Task: estimate the PET-OMat-S+D3(BJ) (machine-learned potential) result for the neutral vacancy in trigonal Se (27-atom supercell at +3% equibiaxial strain parallel to (0001), pure elements as reservoirs).
Answer: E_f 1.18 eV